InBP₂ (P3m1) by PBE → mean density of states in a window of roughly ±0.2 eV centred on EF 0.121 states/eV per atom
WTiO₄ (Cmmm), ε_biax = +3% in the (010) plane by PBE+rVV10L → mean density of states in a window of roughly ±0.2 eV centred on EF 0.706 states/eV per atom
Pb₂NbTiO₆ (P4/mmm), ε_biax = +2.4% in the (110) plane by PBEsol (remark: doubtful: the k-mesh, or the interpolation on it, may be too coarse) → mean density of states in a window of roughly ±0.2 eV centred on EF 0.241 states/eV per atom
Ti₃MoRuCo (P4mm), ε_biax = +1% in the (001) plane by r²SCAN → mean density of states in a window of roughly ±0.2 eV centred on EF 0.675 states/eV per atom, near-EF spin polarization 4.91 %, highest spin magnetic moment among all atomic sites 1.269 μB
Nb₂CN (P4/mmm) by PBEsol → mean density of states in a window of roughly ±0.2 eV centred on EF 0.414 states/eV per atom, ⟨vF⟩ 8.358 10⁵ m/s
TaTiCN (R3m) by AM05 → mean density of states in a window of roughly ±0.2 eV centred on EF 0.325 states/eV per atom, ⟨vF⟩ 6.784 10⁵ m/s
kappa-carbide Co₃AlC by r²SCAN (remark: doubtful) → mean density of states in a window of roughly ±0.2 eV centred on EF 0.454 states/eV per atom
CdSnAs₂ (P3m1), at 3 gigapascals by PBE → mean density of states in a window of roughly ±0.2 eV centred on EF 0.193 states/eV per atom, ⟨vF⟩ 2.984 10⁵ m/s